First-principles data

crystal & system & theory & remark & nuclear quadrupole coupling constant C_Q of ⁷¹Ga [MHz] \\
\hline
amorphous InGaZnO4 generated with a cooling rate of 270 K/ps & Ga atom (bonded to 4 O; to 5 O without the defect; 2.23 Å from the defect) at an O vacancy holding two H (charge 0; as two H on metals; the missing O was bonded to 2 Ga and 1 Zn; nearest metals Zn at 1.8 Å, Ga at 2.0 Å, Ga at 2.2 Å, In at 3.6 Å and Zn at 3.7 Å) & HSE06 on r2SCAN geometries & such values missed their lab check; a learned potential made the glass; includes a lasting rearrangement of the glass & 30.0 \\